{"compound": "Rh-In-Ga-Al compound Rh8InGaAl6", "space_group": "#139", "method": "DFT-r2SCAN", "formation enthalpy [eV atom⁻¹]": -1.00}
{"compound": "Nb3AlC2N2", "space_group": "P3m1", "system": "neutral Al-on-Nb antisite (next to 1 C and 3 N), 32-atom cell, from the pure elements", "method": "DFT-HSE06", "remark": "doubtful: it includes the strain energy of another functional's geometry", "ΔEf [eV]": -1.21}
{"compound": "cubic perovskite BaMoO3", "space_group": "#221", "system": "substitutional Sc on the Mo site (Sc_Mo), 1 in 8", "method": "DFT (LDA)", "density of states within about 0.4 eV of the Fermi energy [states/eV per atom]": 0.337}
{"compound": "ZrMnGa5", "space_group": "P4/mmm", "system": "neutral Mn vacancy, 28-atom cell, from the pure elements", "method": "DFT-HSE06", "remark": "doubtful: it includes the strain energy of another functional's geometry", "ΔEf [eV]": -0.71}
{"compound": "Ir-Co-Al compound Ir4CoAl5", "space_group": "#123", "system": "(1 1 0)-oriented surface, 8.4 Å film", "method": "BEEF-vdW", "work function φ [eV]": 5.21}
{"compound": "Ti-Co-Ga compound Ti2CoGa", "space_group": "#123", "system": "(1 1 0)-oriented surface, 5.9 Å film", "method": "AM05", "work function φ [eV]": 3.64}
{"compound": "Sc4Zr5", "space_group": "I4/mmm", "system": "(110) surface, 20.2 Å film", "method": "DFT-HSE06", "computed VBM–CBM gap [eV]": 0.00}
{"compound": "BaMgAgGe2 (barium magnesium silver germanide)", "space_group": "#119", "system": "substitutional Si on the Ge site (Si_Ge), 1 in 10", "method": "BEEF-vdW", "density of states within about 0.4 eV of the Fermi energy [states/eV per atom]": 0.294}